Simulation summary

Formula	Space group	Theory	Remark	Net moment [μB/atom]
Ca2CoSn5	I-42d	DFT (r2SCAN)	-	0.0
Be3Al2C3	R3m, No. 160	DFT (r2SCAN)	-	0.0
Sc4Se5	I4/m	r²SCAN+rVV10	-	0.0
CsRbSc6In6(NO2)2F40	Pm, No. 6	DFT (r2SCAN)	-	0.0
Fe3SnO5F3	Pm, No. 6	r²SCAN+U	-	0.4
CaNb4Pd2	P63/mmc, No. 194	DFT (r2SCAN)	-	0.0
AlGe5Bi2	Pmm2, No. 25	r²SCAN+rVV10	-	0.0
Mg2Co6C	Fm-3m	DFT-PBEsol	-	0.6
Y2Pt2Te5	P42/m	r²SCAN+rVV10	-	0.0
La10ThCoNiSb11	P1, No. 1	DFT (r2SCAN)	the magnetic order is undecided	0.0
Ba2Sn	Fm-3m, No. 225	DFT (r2SCAN)	-	0.0
CuNiPtO4	P4122, No. 91	r²SCAN+U	the magnetic order is undecided	0.1
CrCoRuSi	F-43m	DFT (r2SCAN)	-	0.8
PmTaBr8	P-1	r²SCAN+rVV10	4f moments left out	0.0
CrAgGe2	P21, No. 4	DFT (r2SCAN)	-	0.0
CsLiMgH4	P4/nmm, No. 129	DFT (r2SCAN)	-	0.0